## RhCo (C2/m), (001) surface, 3.9 Å film
PBEsol results
density of states within about 0.2 eV of the Fermi level: 1.448 states/eV per atom
spin polarisation near the Fermi level: -27.75 %
largest spin moment on one atom: 1.954 μB

## RuCuAl4 (P4/mmm), (101) surface, 13.4 Å film
PBE results
remark: doubtful
density of states within about 0.2 eV of the Fermi level: 0.426 states/eV per atom